DFT results

La<sub>3</sub>Rh<sub>4</sub>Sb<sub>4</sub> in Immm | DFT-r2SCAN | per-atom electron population of the occupied La(5d) states 2.1 | normalized first moment of the occupied La 5d projected density of states about E<sub>F</sub> -2.46 eV | per-atom electron population of the occupied La(4f) states 0.2 | normalized first moment of the occupied La 4f projected density of states about E<sub>F</sub> -1.69 eV | per-atom electron population of the occupied Rh(4d) states 8.5 | normalized first moment of the occupied Rh 4d projected density of states about E<sub>F</sub> -2.44 eV
C<sub>4</sub>H<sub>8</sub>Cl<sub>2</sub>GeO<sub>2</sub> in C2/c | r2SCAN+rVV10 | per-atom electron population of the occupied Ge(4s) states 1.8 | occupied Ge 4s band centre relative to the VBM -5.00 eV | per-atom electron population of the occupied Ge(4p) states 1.3 | occupied Ge 4p band centre relative to the VBM -2.61 eV | per-atom electron population of the occupied H(1s) states 0.7 | occupied H 1s band centre relative to the VBM -5.41 eV
La<sub>2</sub>Pt<sub>4</sub>GaSn<sub>3</sub> in P-4m2 | DFT-r2SCAN | per-atom electron population of the occupied Ga(4s) states 1.2 | normalized first moment of the occupied Ga 4s projected density of states about E<sub>F</sub> -6.49 eV | per-atom electron population of the occupied Ga(4p) states 2.1 | normalized first moment of the occupied Ga 4p projected density of states about E<sub>F</sub> -3.10 eV | per-atom electron population of the occupied Sn(5s) states 1.3 | normalized first moment of the occupied Sn 5s projected density of states about E<sub>F</sub> -8.04 eV
CaLa<sub>2</sub>Ni<sub>3</sub>Pt<sub>6</sub> in R-3m | DFT-r2SCAN | per-atom electron population of the occupied Pt(5d) states 9.0 | normalized first moment of the occupied Pt 5d projected density of states about E<sub>F</sub> -3.61 eV
CrTiAsO<sub>6</sub> in P-31c | r2SCAN+U | per-atom electron population of the occupied As(4p) states 1.1 | occupied As 4p band centre relative to the VBM -6.13 eV | per-atom electron population of the occupied O(2p) states 4.9 | occupied O 2p band centre relative to the VBM -3.21 eV
V7Al in R-3m | DFT-r2SCAN | per-atom electron population of the occupied V(3d) states 4.0 | normalized first moment of the occupied V 3d projected density of states about E<sub>F</sub> -1.49 eV | per-atom electron population of the occupied Al(3p) states 2.7 | normalized first moment of the occupied Al 3p projected density of states about E<sub>F</sub> -2.92 eV
Gd<sub>2</sub>RuOsP<sub>2</sub>O<sub>2</sub> in P-4m2 | DFT-r2SCAN | per-atom electron population of the occupied Os(5d) states 7.2 | normalized first moment of the occupied Os 5d projected density of states about E<sub>F</sub> -3.03 eV | per-atom electron population of the occupied P(3p) states 3.4 | normalized first moment of the occupied P 3p projected density of states about E<sub>F</sub> -4.45 eV | per-atom electron population of the occupied O(2p) states 4.8 | normalized first moment of the occupied O 2p projected density of states about E<sub>F</sub> -4.20 eV
CaLaFeCrO6 in Pc | r2SCAN+U | per-atom electron population of the occupied Cr(3d) states 3.9 | occupied Cr 3d band centre relative to the VBM -3.03 eV | per-atom electron population of the occupied O(2p) states 5.0 | occupied O 2p band centre relative to the VBM -2.67 eV
Sr3LaNi2O8 in Amm2 | r2SCAN+U | per-atom electron population of the occupied O(2p) states 5.1 | normalized first moment of the occupied O 2p projected density of states about E<sub>F</sub> -2.13 eV
Sc<sub>2</sub>RuGaC in P4/mmm | DFT-r2SCAN | per-atom electron population of the occupied Ga(4p) states 2.5 | normalized first moment of the occupied Ga 4p projected density of states about E<sub>F</sub> -2.47 eV | per-atom electron population of the occupied C(2p) states 3.3 | normalized first moment of the occupied C 2p projected density of states about E<sub>F</sub> -4.17 eV
MoSe<sub>4</sub>I in P-1 | r2SCAN+rVV10 | per-atom electron population of the occupied Mo(4d) states 5.1 | per-atom electron population of the occupied Se(4p) states 4.0 | occupied Se 4p band centre relative to the VBM -3.29 eV | per-atom electron population of the occupied I(5p) states 5.3 | occupied I 5p band centre relative to the VBM -1.18 eV
MnAlBr<sub>6</sub> in C2/m | r2SCAN+U+rVV10 | per-atom electron population of the occupied Mn(3d) states 5.2 | occupied Mn 3d band centre relative to the VBM -3.91 eV | per-atom electron population of the occupied Al(3p) states 1.7 | per-atom electron population of the occupied Br(4p) states 5.3 | occupied Br 4p band centre relative to the VBM -2.01 eV
YbAu in Pnma | DFT-r2SCAN | per-atom electron population of the occupied Yb(5d) states 1.8 | normalized first moment of the occupied Yb 5d projected density of states about E<sub>F</sub> -3.06 eV | per-atom electron population of the occupied Yb(4f) states 13.8 | normalized first moment of the occupied Yb 4f projected density of states about E<sub>F</sub> -0.30 eV | per-atom electron population of the occupied Au(5d) states 9.6 | normalized first moment of the occupied Au 5d projected density of states about E<sub>F</sub> -5.04 eV
Ba<sub>2</sub>TiO<sub>3</sub>(TeO<sub>3</sub>) in R3 | DFT-r2SCAN | per-atom electron population of the occupied Ba(5p) states 5.9 | occupied Ba 5p band centre relative to the VBM -12.01 eV | per-atom electron population of the occupied Ti(3d) states 2.1 | occupied Ti 3d band centre relative to the VBM -3.64 eV | per-atom electron population of the occupied Te(5s) states 1.4 | occupied Te 5s band centre relative to the VBM -8.42 eV
C<sub>36</sub>H<sub>22</sub>F<sub>10</sub> in P-1 | r2SCAN+rVV10 | per-atom electron population of the occupied C(2p) states 2.6 | occupied C 2p band centre relative to the VBM -5.56 eV | per-atom electron population of the occupied H(1s) states 0.7 | occupied H 1s band centre relative to the VBM -6.31 eV | per-atom electron population of the occupied F(2p) states 5.0 | occupied F 2p band centre relative to the VBM -7.24 eV
Sr5Rh2Sb in I4/mcm | DFT-r2SCAN | per-atom electron population of the occupied Rh(4d) states 9.0 | normalized first moment of the occupied Rh 4d projected density of states about E<sub>F</sub> -1.63 eV | per-atom electron population of the occupied Sb(5s) states 1.8 | normalized first moment of the occupied Sb 5s projected density of states about E<sub>F</sub> -9.23 eV | per-atom electron population of the occupied Sb(5p) states 4.9 | normalized first moment of the occupied Sb 5p projected density of states about E<sub>F</sub> -2.40 eV
PrCuSn<sub>2</sub> in Cmcm | DFT-r2SCAN | per-atom electron population of the occupied Sn(5p) states 2.9 | normalized first moment of the occupied Sn 5p projected density of states about E<sub>F</sub> -3.33 eV
Ti3Ni7As4 in C2/m | DFT-r2SCAN | per-atom electron population of the occupied Ti(3d) states 3.0 | normalized first moment of the occupied Ti 3d projected density of states about E<sub>F</sub> -2.36 eV | per-atom electron population of the occupied Ni(3d) states 8.9 | normalized first moment of the occupied Ni 3d projected density of states about E<sub>F</sub> -2.36 eV | per-atom electron population of the occupied As(4s) states 1.6 | normalized first moment of the occupied As 4s projected density of states about E<sub>F</sub> -12.90 eV
V3ICl7 in P3m1 | r2SCAN+U+rVV10 | per-atom electron population of the occupied V(3d) states 3.5 | normalized first moment of the occupied V 3d projected density of states about E<sub>F</sub> -2.33 eV | per-atom electron population of the occupied I(5p) states 5.2 | normalized first moment of the occupied I 5p projected density of states about E<sub>F</sub> -2.84 eV | per-atom electron population of the occupied Cl(3p) states 5.4 | normalized first moment of the occupied Cl 3p projected density of states about E<sub>F</sub> -3.84 eV
RbPbBr<sub>3</sub> in Cmcm | r2SCAN+rVV10 | per-atom electron population of the occupied Rb(4p) states 6.0 | occupied Rb 4p band centre relative to the VBM -9.73 eV | per-atom electron population of the occupied Pb(6s) states 2.0 | occupied Pb 6s band centre relative to the VBM -6.50 eV | per-atom electron population of the occupied Pb(6p) states 1.4 | per-atom electron population of the occupied Br(4p) states 5.5
LaLuNi<sub>2</sub>Si<sub>4</sub> in Amm2 | DFT-r2SCAN | per-atom electron population of the occupied La(5d) states 2.5 | normalized first moment of the occupied La 5d projected density of states about E<sub>F</sub> -2.96 eV | per-atom electron population of the occupied La(4f) states 0.2 | normalized first moment of the occupied La 4f projected density of states about E<sub>F</sub> -1.99 eV | per-atom electron population of the occupied Lu(5d) states 2.3 | normalized first moment of the occupied Lu 5d projected density of states about E<sub>F</sub> -3.15 eV
Cu<sub>6</sub>ZnSn in P-6m2 | DFT-r2SCAN | per-atom electron population of the occupied Cu(3d) states 9.8 | normalized first moment of the occupied Cu 3d projected density of states about E<sub>F</sub> -3.32 eV | per-atom electron population of the occupied Zn(3d) states 10 | normalized first moment of the occupied Zn 3d projected density of states about E<sub>F</sub> -7.61 eV | per-atom electron population of the occupied Sn(5s) states 1.5 | normalized first moment of the occupied Sn 5s projected density of states about E<sub>F</sub> -8.52 eV
La2Co3Al9 in C2/c | DFT-r2SCAN | per-atom electron population of the occupied La(5d) states 2.7 | normalized first moment of the occupied La 5d projected density of states about E<sub>F</sub> -2.26 eV | per-atom electron population of the occupied La(4f) states 0.2 | normalized first moment of the occupied La 4f projected density of states about E<sub>F</sub> -1.44 eV | per-atom electron population of the occupied Co(3d) states 8.0 | normalized first moment of the occupied Co 3d projected density of states about E<sub>F</sub> -1.27 eV
C<sub>11</sub>H<sub>19</sub>Cl<sub>4</sub>N<sub>3</sub>O<sub>2</sub>Sn in P-1 | r2SCAN+rVV10 | per-atom electron population of the occupied N(2p) states 3.5 | occupied N 2p band centre relative to the VBM -5.01 eV | per-atom electron population of the occupied H(1s) states 0.7 | occupied H 1s band centre relative to the VBM -4.37 eV | per-atom electron population of the occupied Sn(5s) states 1.0 | occupied Sn 5s band centre relative to the VBM -7.74 eV